r²SCAN run on RbNa3Ta2W2O12 in #166 finished: net spin moment = 0.00 μB per atom
r²SCAN run on CaLaAgSe2S in #63 finished: net spin moment = 0.00 μB per atom
HSE run on Cu3Mg2SbO6 in #167 finished: net spin moment = 0.00 μB per atom
r2SCAN+rVV10 run on Sc2GeSe4 in #166 finished: net spin moment = 0.00 μB per atom
GGA-PBEsol run on niobium diphosphide in #12 finished: net spin moment = 0.00 μB per atom
r2SCAN+rVV10 run on tin(II) oxide in #29 finished: net spin moment = 0.00 μB per atom
HSE run on La3AlO6 in #36 finished: net spin moment = 0.00 μB per atom
r2SCAN+rVV10 run on CaPbSe2 in #166 finished: net spin moment = 0.00 μB per atom
r2SCAN+U run on Cu2PdO3 in #15 finished: net spin moment = 0.00 μB per atom
r²SCAN run on Ta4CrC4 in #87 finished: net spin moment = 0.00 μB per atom
r2SCAN+rVV10 run on PbHgS in #11 finished: net spin moment = 0.00 μB per atom
r²SCAN run on ScHf3 in P63/mmc finished: net spin moment = 0.00 μB per atom